Computed values

LAK on r²SCAN geometries predicts that an O atom (bonded to 1 In, 1 Ga and 2 Zn at 1.86 to 2.15 Å) in a-InGaZnO4 model prepared by cooling at 3 K/ps (defect-free, quenched sample 3) (remark: such values missed their lab check; a learned potential made the glass) has a nuclear quadrupole coupling constant C_Q of ¹⁷O of 2.70 MHz.